Calculated properties

IrSn2 (C1) with Sn richness of 0 was studied in our DFT code (PBE, five facets), where its fractional area of the dominant facet family equals 74.6 %.
Ni3In in the L1_2 structure at indium richness 1 was studied in our DFT code (PBE, five facets), where its fractional area of the dominant facet family equals 99.3 %, its mean work function equals 4.18 eV and its average surface stress τ_avg equals 0.906 N/m.
CuBe (B2) with Be richness of 0.8 was studied in Quantum ESPRESSO (PBE, unrelaxed), where its fractional area of the dominant facet family equals 49.6 %, its mean work function equals 4.65 eV and its work-function spread across facets equals 274 meV.
Within our DFT code (PBE, five facets), ZrC (B1) at C richness 0 is found to have a fractional area of the dominant facet family of 73.3 %, a mean work function of 4.18 eV and an average surface stress τ_avg of 2.04 N/m.